With r2SCAN on HSE06 geometries, we obtain for Ge_Hf in HZO (HfZrO₄) in Pc (polar orthorhombic phase, Hf and Zr in alternate (001) planes, charge +1, spin 1/2, about C1 symmetry, nucleus: O with 2 Hf at 2.01 to 2.24 Å and 1 Zr at 2.15 Å, 2.76 Å from the atom with the most spin) (remark: in a test radical the isotropic part was over 25% off the all-electron value) an isotropic ¹⁷O hyperfine coupling a of -10.6 MHz and an axial ¹⁷O hyperfine coupling b (A∥ = a + 2b) of -9.47 MHz.
With r2SCAN+rVV10, we obtain for the band of the symmetric C-H stretch of CH2 bonded to two C (one mode per cell) at the reacting site after the step O-H* + Ru(EtCp)(dmpd) → O-Ru(EtCp)* + Hdmpd (dmpd = 2,4-dimethylpentadienyl) on OH-terminated α-cristobalite SiO₂(101) with 4.9 single Si-OH groups per nm² (in-plane cell area of 1.6 nm²) (remark: the product may have lower forms) a mean length of the stretching bonds of 1.099 Å and a Cartesian force constant between the bond's two atoms (along the bond) of 28.1 eV/Å².
Calculations on the (001) surface of VAl3 in I4/mmm (outer planes as cut: AlV/Al2/AlV/Al2 at depths of 0.0/2.1/4.1/6.2 Å, axes: 3.8 × 3.8 × 8.3 Å) with r2SCAN+rVV10//rev-vdW-DF2 (remark: not checked against measurements) yield a surface energy (at mid-range chemical potentials) of 2.58 J/m2.
With CCSD(T)//ωB97X-D3(BJ), we obtain for the gas-phase ion-pair formation e⁻ + B(OMe)3 → B(OMe)2⁺ + OCH3⁻ + e⁻ (remark: not checked against measurements) a thermochemical threshold energy at 0 K of 10.32 eV.
Calculations on the reaction Hf(NMe2)4 → HfC8H24N4(H)* (in which the surface's O-H bond parts, with what it took from the surface in brackets; Hf(NMe2)4 = tetrakis(dimethylamido)hafnium) at a full inhibitor layer of hexanethiol (bound by HexSH + OH* → C6H13S* + H2O; 4.2 per nm²) on a-HfO₂ slab with 6.7 surface OH per nm² (A = 1.19 nm², P = 10 Pa) with transition-state theory on rev-vdW-DF2//r2SCAN+rVV10 (remark: not checked against measurements; one patch of a glass that a learned potential made; other bonds change too; the product can fall back, so it assumes a further step that takes 1 s; with estimated vibrations) yield a log10 of the net rate per site in s⁻¹, ignoring competing reactions (150 °C) of -25.9, a log10 of the net rate per site in s⁻¹, ignoring competing reactions (250 °C) of -22.9 and a log10 of the net rate per site in s⁻¹, ignoring competing reactions (350 °C) of -22.4.
With DFT (r2SCAN), we obtain for Oᵢ in copper dialuminide (CuAl₂) in I4/mcm (θ-phase supercell with 96 lattice sites) a Bader charge of O of -1.82 e, a shortest O-Al distance of 1.92 Å, a coordination number of O of 4, a relaxation volume of 5.4 Å³, a lowest principal value of the elastic dipole tensor of 0.9 eV and a middle principal value of the elastic dipole tensor of 5.5 eV.
With r2SCAN+rVV10, we obtain for a freestanding (001)-oriented ZrO₂ thin film 3 cation layers thick, cut from the ferroelectric orthorhombic Pca2_1 phase (c-axis polarization, 27 Å² cell, 2 H₂O added to each surface, 1 H⁺ relocated from the positively poled to the negatively poled surface) (remark: not checked against measurements) a mean bond length of H2O bound to 1 cation (at the polarization's negative face) of 2.29 Å and a mean Bader charge of H2O bound to 1 cation (at the polarization's negative face) of -0.02 e.
With DFT (r2SCAN), we obtain for InGaZnO₄ (R3m) containing 1.4×10²¹ cm⁻³ of Sn_In defects (11.1% of In sites) (layered Ga/Zn ordering, periodically repeated neutral impurities, r2SCAN lattice of the pure host crystal, spin-orbit coupling not included) (remark: not checked against measurements) a Fermi level above the conduction band edge (undoped host with as many electrons in jellium) of 1.344 eV.
Calculations on SiI transfer from adsorbed cyclo[C(CH₂CH₃)(SiI)CHCHCHCH] to the Ru/Si-terminated (110) surface of CsCl-type RuSi to leave adsorbed EtCp with optB88-vdW//rev-vdW-DF2 (remark: not checked against measurements) yield a reaction energy (each species adsorbed separately) of 0.10 eV.
With LAK ΔSCF on r2SCAN geometries, we obtain for a Si atom (bonded to 4 O at 1.61 to 1.65 Å; 5.5 Å into the amorphous SiO2 from the electrode's outer plane) in a stack of amorphous SiO2 between TaN(001) electrodes with 4.0 more O per nm² (remark: atoms' shifts narrowly missed their lab check; one small model of the interface; the oxide's binding energies are probably too high) a core-level Si 2p binding energy (from the Fermi level, calibrated to one measured line) of 104.03 eV.
With HSE06 ΔSCF on r2SCAN+rVV10 geometries, we obtain for a Hf atom (in Cl3Hf; bonded to 3 Cl, and to 3 N of the surface) of the adsorbed product of the step HfCl4 → HfCl3* + Cl* on clean β-Si₃N₄(0001) surface (adsorption density 0.67 nm⁻²) (remark: not checked against measurements; the surface is metastable, as it has a lower form; the product may have lower forms; less sure, as electrons probably drifted into a level that the hole pulls down; less sure for a transition metal in a compound) a core-level Hf 4f7/2 binding-energy shift (relative to Hf bonded to 4 Cl in gaseous HfCl4) of -1.37 eV.
With rev-vdW-DF2, we obtain for inward transport of atomic oxygen at the Mo₃Si (110) facet terminated by silicon (4.4 at./nm² of adsorbed O (3 per simulation cell), surface-to-subsurface migration of the weakest-bound atom between its most stable sites, final depth up to 2.15 Å, others as surface spectators) (remark: not checked against measurements; the saddle leads to a state with a displaced host atom) an overall barrier (without zero-point energy) of 1.71 eV, a zero-point correction to the barrier of -0.02 eV and a rate prefactor (300 °C) of 5.4e+12 s⁻¹.
Calculations on the gas-phase dissociative ionization e⁻ + OsMe2 → OsMe⁺ + CH3 + 2 e⁻ with ωB97M-V//ωB97X-D3(BJ) (remark: not checked against measurements) yield a thermochemical threshold energy at 0 K of 10.53 eV.
With DFT (r2SCAN), we obtain for an O atom (bonded to 3 In and 1 Zn at 2.05 to 2.23 Å) in amorphous InGaZnO₄ cooled from the melt at 3 K/ps (defect-free, melt-quenched sample 4) (remark: such values missed their lab check; a learned potential made the glass) a quadrupole coupling C_Q of ¹⁷O of 2.20 MHz and a field-gradient asymmetry η of 0.43.
Calculations on the formation of CH₂N* and an adsorbed hydrogen atom from CH₃N* on silicon-terminated C49-type TiSi₂(021) (Miller indices for a < c < b) with r2SCAN+rVV10//rev-vdW-DF2 (remark: not checked against measurements) yield a reaction energy (each species adsorbed separately) of 0.19 eV.
Calculations on the Cl–Ca pair (neutral atoms, isolated) (lowest state found, positive when the dipole vector (− to +) points toward Ca) with scalar-relativistic r2SCAN yield a dipole moment (1.6 Å apart) of 1.53 D, a dipole moment (1.8 Å apart) of 1.63 D and a dipole moment (2 Å apart) of 2.08 D.
Calculations on the gas-phase reaction GaCl2(NSi2H6) → GaCl2 + NSi2H6 (NSi2H6: disilylamido) with ωB97M(2)//PBE0-D3(BJ) (remark: not checked against measurements) yield a bond dissociation enthalpy at 298 K of 394.4 kJ/mol.
With hybrid DFT (HSE06), we obtain for an O vacancy in amorphous In-Ga-Zn oxide (In:Ga:Zn = 2:1:2) (Fermi level at the conduction band minimum, against ½O2) (remark: a learned potential made the glass; not checked against measurements; some of its traps are shallow in r2SCAN, and may ionise in a larger cell) a standard deviation over sites of the formation energy (charge 0) of 0.36 eV.
With rev-vdW-DF2, we obtain for Zn substituting for B in free-standing single-layer h-BN (remark: such values missed their lab check) a transition level above valence band (+1/0) of -0.46 eV, a transition level relative to the vacuum level (+1/0) of -6.43 eV, a transition level above valence band (0/-1) of 1.38 eV and a transition level relative to the vacuum level (0/-1) of -4.59 eV.
Calculations on the sublimation Ga2(C8H15N2)2(Me)4(s) → Ga2(C8H15N2)2(Me)4(g) (C8H15N2 has SMILES CC(C)(C)N=C1CCC[N-]1) (hypothetical molecular crystal isostructural with its aluminum counterpart, space group P21/c, 4 formula units per primitive cell) with r2SCAN+rVV10//rev-vdW-DF2 (remark: the same calculation in rev-vdW-DF2 missed its lab check on differences between like compounds) yield a static sublimation energy (no vibrations) of 148.3 kJ/mol and a sublimation enthalpy at 298 K (estimated as the static energy minus 2RT) of 143.4 kJ/mol.
With PBEsol (partly with r2SCAN force constants) + T-matrix and Boltzmann transport, we obtain for B_In in bixbyite indium oxide in Ia-3 (In site with C2 symmetry, neutral charge state, off-site B resembling an interstitial-vacancy pair) (remark: the same calculation in r2SCAN missed its lab check) a threshold defect concentration (lowering the lattice thermal conductivity at 300 K by 10%) of 1.7e+19 cm⁻³ and a threshold defect concentration (lowering the lattice thermal conductivity at 300 K by 50%) of 3.1e+20 cm⁻³.
Calculations on a fully strained (unrelaxed in-plane) epitaxial Ir layer on Cu(110) (3-layer film) with r2SCAN+rVV10 yield a work function of 5.42 eV, a shortest distance from the first layer to substrate Cu of 2.59 Å, a Bader charge per atom of the first layer of -0.23 e, a magnitude of the top layer's Hirshfeld spin moment per atom of 0.00 μB and a top layer's d-band centre relative to the Fermi level of -2.32 eV.
Calculations on a vacancy of P in zinc-blende GaP in F-43m (charge 0, spin 1/2, about Cs symmetry, nucleus: P with 4 Ga at 2.35 to 2.37 Å, 2.36 Å from the atom with the most spin, mean of 2 alike) with hybrid DFT (HSE06) (remark: this charge is never the stable one; the isotropic part lacks core polarization) yield an isotropic ³¹P hyperfine coupling a of 59.9 MHz and an axial ³¹P hyperfine coupling b (A∥ = a + 2b) of 11.8 MHz.
Calculations on S-for-Ni substitution at the (111) twin interface in MnP-type NiSi (substitutional at the most open Ni site, one solute per 1.14 nm²) with DFT (r2SCAN) (remark: not checked against measurements) yield a segregation energy from a substitutional site in bulk NiSi (negative if bound) of -1.69 eV.